Computed values

Q: What does DFT (r2SCAN) give for wurtzite AlN with 8.33% In on the cation sublattice ((0001) film, -3% biaxial strain, one Al₄₄In₄N₄₈ SQS) (remark: not checked against measurements)?
A: The lattice constant a is 3.048 Å and the lattice constant c is 5.125 Å.

Task: estimate the r2SCAN+rVV10 result for wz-AlN:In,Gd with 4.17% In and 4.17% Gd as percentages of all cation sites (no applied stress, one SQS realization with cell contents Al₄₄In₂Gd₂N₄₈) (remark: not checked against measurements).
Answer: lattice constant a 3.154 Å and lattice constant c 5.037 Å

Q: What does r2SCAN+rVV10 on rev-vdW-DF2 geometries give for an ordered monolayer of the thiol C2H6S (R-SH → RS* + H*, R = ethyl, H* on a surface anion) on clean (1̄11) surface of monoclinic ZrO₂ (2-molecule cell, 4.51 molecules/nm²) (remark: this kind of calculation missed its lab check; such changes were mostly too negative; protons moved, so the layer isn't quite the equation's product)?
A: The change in work function on coating (the step in the vacuum level, with no band bending) is -1.44 eV.

Q: What does binary-encounter-Bethe (BEB) theory on Hartree-Fock orbitals with an ωB97M-V threshold give for gaseous MgCl(SH) (name: chloro(sulfanyl)magnesium) (remark: not checked against measurements)?
A: The total electron-impact ionization cross section at 10 eV is 0.0189 Å², the total electron-impact ionization cross section at 12 eV is 0.508 Å², the total electron-impact ionization cross section at 15 eV is 2.18 Å², the total electron-impact ionization cross section at 20 eV is 4.86 Å², the total electron-impact ionization cross section at 30 eV is 7.87 Å² and the total electron-impact ionization cross section at 50 eV is 9.81 Å².

Task: estimate the r2SCAN+rVV10 result for the reaction Ti-O + H2O → Ti-OH + H-O of one molecule with one Ti-O bond in amorphous TiO2 (at one 1.88 Å bond picked for a low transition state, with the attacked Ti bonded to 5 O, and the leaving O to 3 Ti at angles of 101° and 127° to the bond) (remark: this method missed its lab check on reaction energies; a learned potential made the glass; other bonds change too; the search is unsure in glasses with a metal; the attacked bond doesn't fully break).
Answer: free energy of reaction (each gas at 1 bar, 25 °C) -0.06 eV, free energy of reaction (each gas at 1 bar, 400 °C) 0.56 eV and free energy of reaction (each gas at 1 bar, 900 °C) 1.35 eV

Task: estimate the DFT (PBEsol) result for the ledge along [011] on the (100) surface terminated by the Al layer of cubic AlNi [Pm3̄m] (unreconstructed, one layer high, from the vicinal (6 -1 1) surface with terraces 12.2 Å wide, second lowest-energy edge termination in PBEsol at midway chemical potentials, whose least coordinated atom is Al with 6 neighbours, stoichiometric) (remark: the same calculation in r2SCAN+rVV10 missed its lab check).
Answer: step formation energy per period 418 meV and step formation energy per length 103.2 meV/Å

Task: estimate the hybrid DFT (HSE06) result for the point defect N_O in C-type Y₂O₃ (charge 0, spin 1/2, about C1 symmetry, nucleus: Y with 5 O at 2.24 to 2.35 Å and 1 N at 2.32 Å, 2.32 Å from the atom with the most spin).
Answer: net spin on the atom (in its Voronoi cell) -0.003 electrons, net s spin on the atom (in its PAW sphere) -0.001 electrons, net p spin on the atom (in its PAW sphere) -0.003 electrons, net d spin on the atom (in its PAW sphere) -0.006 electrons and net f spin on the atom (in its PAW sphere) 0.002 electrons

Task: estimate the LC-ωPBE-D3(BJ)/SMD//B3LYP-D4 with no outer waters result for the aqueous conversion of [Cu(CH5N)(H2O)3]⁺ (roughly seesaw, singlet, ligand bound by 1 amine N) to [Cu(CH5N)(H2O)2]⁺ (T-shaped, singlet, ligand bound by 1 amine N) (balanced by liquid water; ligand, in any protonation state: methylamine) (remark: not checked against measurements).
Answer: standard Gibbs energy change at 25 °C -11.6 kJ/mol

Q: What does r2SCAN+rVV10//rev-vdW-DF2 give for the reaction Ru(C2H5)Cp(CO)2* → Ru(cyclo[CCHCHCHCH])(C2H5)(CO)2* + H* on Ru(10-11) (remark: this method puts whole depositions too far uphill; a ligand is bound by another atom than usual; a pose with a barely broken bond is lower)?
A: The reaction energy (each species adsorbed separately) is -1.62 eV.

Q: What does optB88-vdW//rev-vdW-DF2 give for the reaction Ti(CH3)Cl3* + Al* → Ti(CH3)Cl2* + AlCl* on Al-terminated γ-TiAl(110) (remark: this method puts whole depositions too far uphill)?
A: The reaction energy (each species adsorbed separately) is -0.36 eV.

Q: What does r2SCAN+SOC + Boltzmann transport with a constant mean free path give for orthorhombic PbSr [Cmcm] (r²SCAN meta-GGA geometry, axes labelled b, a, c from longest to shortest) (remark: the same calculation in r2SCAN missed its lab check; a component's sign depends on the scattering that is assumed; so anisotropic that a polycrystal's value can lie far from the mean)?
A: The ordinary weak-field Hall coefficient at 295 K (negative if electron-like) (field along a) is -22.6 ×10⁻¹⁰ m³/C, the ordinary weak-field Hall coefficient at 295 K (negative if electron-like) (field along b) is 2.95 ×10⁻¹⁰ m³/C, the ordinary weak-field Hall coefficient at 295 K (negative if electron-like) (field along c) is -10.7 ×10⁻¹⁰ m³/C and the ordinary weak-field Hall coefficient at 295 K (negative if electron-like) (averaged over directions) is -10.1 ×10⁻¹⁰ m³/C.

Task: estimate the RPBE result for Pd_6 cluster adsorbed on Ta(110) (without surface reaction) (remark: the same calculation in r2SCAN+rVV10 missed its lab check).
Answer: energy of the heaped or upright form less the flat-lying form 2.06 eV